Computed values

r2SCAN run on Al5 Cu2 Y1 (space group Immm, No. 71) finished: W_adh with Mg(0001) (DFT, r²SCAN) = 1.27 J/m², r2SCAN interface energy with Mg(0001) = 0.37 J/m², wetting ratio W_ad/2γ with Mg(0001) (r²SCAN) = 1.041
r2SCAN run on La8Ge5S (space group I-4) finished: W_adh with Mg(0001) (DFT, r²SCAN) = 1.07 J/m²
r2SCAN run on La3Pb (space group Pm-3m) finished: W_adh with Mg(0001) (DFT, r²SCAN) = 1.21 J/m², r2SCAN interface energy with Mg(0001) = 0.15 J/m², wetting ratio W_ad/2γ with Mg(0001) (r²SCAN) = 0.993
r2SCAN run on Si1 Ti3 (space group Pm-3m, No. 221), partner: Mg(0001), face: (1 1 1) finished: W_adh with Mg(0001) (DFT, r²SCAN) = 2.07 J/m², wetting ratio W_ad/2γ with Mg(0001) (r²SCAN) = 1.69, r2SCAN interface energy with Mg(0001) = 0.45 J/m²
r2SCAN run on Se1 Zr2 (space group P63/mmc, No. 194) finished: W_adh with Mg(0001) (DFT, r²SCAN) = 0.59 J/m²